First-principles data

- MgZn$_{3}$Se$_{4}$ (P$\bar{4}$3m), Pd$_{Mg}$, alloy with an ordered atomic arrangement: HSE06 emission width at 300 K (hole capture at charge -1) 0.31 eV
- InAl3As4 (P-43m), Nb on In's site, an ordered alloy: DD-RSH-CAM emission width at 300 K (electron capture at charge +1) 0.23 eV
- InAlP2 (P-4m2), Sn on In's site: HSE06 (remark: a lower state may be missing; a charge may not be stable; this method missed its lab check on levels) emission width at 300 K (hole capture at charge 0) 0.22 eV
- Ga$_{3}$AlP$_{4}$ (P$\bar{4}$3m), Ir$_{Al}$, alloy with an ordered atomic arrangement: DD-RSH-CAM (remark: a lower state may be missing; a charge may not be stable) emission width at 300 K (electron capture at charge +1) 0.27 eV